Simulation summary

orthorhombic LaYHfO5 (Pbca, no. 61), treated as non-magnetic by r²SCAN+rVV10 → volumetric mass density 7.08 g/cc, cohesive energy 7.55 eV per atom
cubic Mo(N3)3 (Pm-3m, no. 221), (100) surface plane by DFT-PBEsol → E_surf 0.04 J m⁻²
rhombohedral HfNbFe3Al (R3m, no. 160) by DFT-PBEsol (remark: the magnetic order is undecided) → net magnetization 0.00 μB per atom
Fe5Si3 (I4/mcm), (112) surface by DFT-PBEsol → E_surf 2.28 J m⁻²
CuFeHf2O6 (P21/c) by r²SCAN+U → cell volume per atom 12.2 Å³/atom
Ca5Zr3Ge6SiTeO28 (Pm) by DFT (r2SCAN) → E_f -2.64 eV per atom
orthorhombic Mg3O2Se (Cmcm, no. 63) by r²SCAN+rVV10 → E_f -2.43 eV per atom
tetragonal CdAs2 (I4_122, no. 98) by hybrid DFT (HSE06) → theoretical Eg^dir 1.50 eV, theoretical band gap with SOC 0.93 eV; vs experimental value: band gap 1.0 eV (approximate value, crystalline)